First-principles data

Formula & Case & Method & Remark & Result \\
\hline
m-HfO2(-111) surface without adsorbates & band of the Hf-F stretch of F bonded to Hf and Mo (mixed with the Hf-F stretch of F bonded to two Hf; the 3rd highest in wavenumber of 3 such; one mode per cell) at the reacting site after the step MoF6 → MoF5* + F*, slab model with a cell area of 1.3 nm² & PBEsol & such values missed their lab check in r2SCAN+rVV10; other bonds also changed, which the equation doesn't show; the product may have lower forms; less sure, as it couples to atoms that were held & wave number (harmonic) 418 cm⁻¹ \\
H_i in a-In-Sn-O (In:Sn = 9:1) & N = 153 atoms, sample 1, EF − E_CBM = 0, with respect to ½H2 & DD-PBE0 & a learned potential made the glass; the activation energy is too high, to judge by measurements on In-Ga-Zn oxides & E_f + Em (lowest formation energy, long-range migration barrier), q = +1 -0.08 eV \\
bare Ge(100), with buckled dimers (p(2×2)) & one impact of a neutral 50 eV Ar atom, incident along the normal, aimed at a point 0.1 Å from the middle of the widest gap between the top atoms, on a line that passes 1.88 Å from Ge 1.6 Å below the top and 0.26 Å from Ge 3.0 Å below the top, slab at 0 K & r2SCAN molecular dynamics & not checked against measurements; one trajectory, not a mean & kinetic energy Ek of Ar after scattering from the surface 5.42 eV; fraction of incident energy retained by the reflected Ar 10.8 %; exit angle of the scattered Ar from the surface normal 34 deg; angular deflection of the scattered argon from its initial direction 146 deg \\
the reaction SiHCH3* → CH3* + SiH* on Si/Ti-terminated Ti5Si3(0001) & - & RPBE//rev-vdW-DF2 & not checked against measurements; the program warned about an electronic state & ΔEr (each adsorbed species calculated separately) -0.26 eV \\
polar Pca2₁ HfO2 with cation-site fractions of 3.12% Ba and 6.25% Nb & fully relaxed at zero stress, one Hf29Nb2BaO64 special quasirandom structure, uniform switching path that exchanges the polar and spacer layers & r2SCAN & not checked against measurements; another path to the same state is lower & polarization switching barrier 45.9 meV per formula unit \\
a free-standing (110) film of 6 cation layers cut from rutile (P42/mnm) TiO2 & 2×1 cell, bare, doped with 1 La for Ti and 1 interstitial H per 38 Å² cell, dopants in the outermost cation layer & r2SCAN+rVV10 & this method missed its lab check & dopant segregation energy (mid-film reference, negative when segregation is favored) -1.962 eV per La \\
amorphous SiO2 bearing 2.1 trimethylsiloxy (OSiMe3) groups and 2.1 OH per nm² & C atom (in C5H10O2; bonded to 4 C) of reacted tBuCOOH (turned into C6H13O2 (with CH3 from the slab, on Si)), θ = 0.69 nm⁻² & PBEsol ΔSCF on r2SCAN+rVV10 geometries & not checked against measurements; one small patch, and a learned potential made the glass; the surface is metastable, as it has a lower form; other products may be lower & core-level C 1s binding-energy shift (relative to C bonded to 4 C in gaseous tBuCOOH) -1.65 eV \\
Si(100)-(2×1), with one I on each dimer atom & etch step (*Si)2(*SiI)SiI + NH3(g) → (*Si)2(*SiI)Si(NH2) + HI(g) (NH3 replacing I), 1.18 nm² cell & r2SCAN+rVV10 & this method missed its lab check on barriers; a higher saddle may lie on the way; includes the strain of a crowded layer & forward barrier from the adsorbed state 0.65 eV; ΔE‡ measured from the separated reactants 0.51 eV; reverse energy barrier ΔE‡ relative to an intermediate 0.81 eV \\
AlH(CH3)2* → AlH(CH3)* + CH3* on the (110) face of CoAl, Al/Co-terminated, with 6.6 CH3 nm⁻² preadsorbed & periodic surface cell of 0.91 square nanometres & harmonic transition-state theory on r2SCAN+rVV10//rev-vdW-DF2 & the same calculation in rev-vdW-DF2 missed its lab check on clean surfaces' barriers; the layer rearranges into a higher form than its reference, and a lower one may exist; the saddle has no imaginary mode on a rigid slab; the energy of spin polarization is rev-vdW-DF2's; the slab's lower magnetic state isn't used & log10(k1/s⁻¹), forward step, T = 200 °C 0.1; log10(k1/s⁻¹), forward step, T = 300 °C 2.2; log10(k1/s⁻¹), forward step, T = 400 °C 3.7; log₁₀(k_−1/s⁻¹), reverse step, per site with θ = 1 for each reacting adsorbate, T = 300 °C 5.2 \\
the gas-phase ligand exchange WCl6 + GeH4 → WHCl5 + GeH3Cl & - & transition-state theory with Eckart tunneling on r2SCAN-D4//ωB97X-D3(BJ) & not checked against measurements; part of the path wasn't followed, so the barrier may be higher & log10 k at 100 °C (high-pressure limit, k in cm³ molecule⁻¹ s⁻¹) -29.1; log10 k at 200 °C (high-pressure limit, k in cm³ molecule⁻¹ s⁻¹) -25.6; log10 k at 300 °C (high-pressure limit, k in cm³ molecule⁻¹ s⁻¹) -23.2; log10 k at 400 °C (high-pressure limit, k in cm³ molecule⁻¹ s⁻¹) -21.6 \\
a-InZnO (In:Zn = 2:1) & O atom (bonded to 3 In and 1 Zn; 3.75 Å from the defect) at an O vacancy (charge +2; the missing O was bonded to 4 In; nearest metals In at 2.4 Å, In at 2.4 Å, In at 2.7 Å, In at 2.9 Å and Zn at 3.6 Å) & r2SCAN & not checked against measurements; a learned potential made the glass; without the cell's charged background, about 0.2 eV higher per unit of positive charge; with the core hole its sign may differ & initial-state O 1s core-level binding energy shift relative to the O average in the defect-free film -0.11 eV; initial-state O 1s core-level binding energy shift relative to the same atom in the defect-free structure 0.39 eV \\
perfect crystal of hcp Ru & pulled normal to (10-15) at 0 K with the lateral lattice held and no shear, in its smallest cell, which allows no slip & PBEsol & not checked against measurements & ideal tensile strength (ITS, max. normal stress) 46.5 GPa \\
a-InZnO (In:Zn = 5:1) & O atom (bonded to 4 In at 2.10 to 2.42 Å), quenched, defect-free, sample ID 5 & LAK on r2SCAN geometries & such values missed their lab check; a learned potential made the glass & ¹⁷O C_Q 2.32 MHz \\
amorphous 10:1:1 indium-gallium-zinc oxide & In atom (bonded to 5 O; 3.03 Å from the defect) at an O vacancy with one H 2.5 Å away (charge -1; as H on metal; the missing O was bonded to 3 In and 1 Ga; the metals nearest to the vacant site are Ga at 1.6 Å, In at 2.1 Å, In at 2.2 Å, In at 2.4 Å and In at 3.6 Å) & r2SCAN & not checked against measurements; a learned potential made the glass; the structure isn't a minimum in HSE06; metals trap two of the electrons, and in HSE06 such forms are almost never as stable as charge +1; without the cell's charged background, about 0.2 eV higher per unit of positive charge; with the core hole its sign may differ & initial-state In 1s core-level binding energy shift relative to the In average in the defect-free film -0.36 eV; initial-state In 1s core-level binding energy shift relative to the same atom in the defect-free structure -0.03 eV \\
fluorine-on-oxygen substitutional defect in amorphous indium-gallium-zinc oxide (In:Ga:Zn molar ratio of 3:1:1) & at an O site with original Zn–O bonds of 2.00 and 2.06 Å and In–O bonds of 2.12 and 2.21 Å & r2SCAN & a learned potential made the glass; not checked against measurements; one site in one model & Fermi level, counted upwards from the conduction band minimum, at which the ion takes two electrons and parts into a neutral O vacancy and a distant ion (charge +1) 1.06 eV \\
CO* → C* + O* on I-precovered Mo(110) (6.2 I atoms/nm²) & periodic surface cell of 1.12 square nanometres & RPBE//rev-vdW-DF2 & the barrier may be too high, as the path starts above the reactants' lowest state; any barrier to entering the layer is left out & Ea,app (from the gas-phase reactant) 0.44 eV \\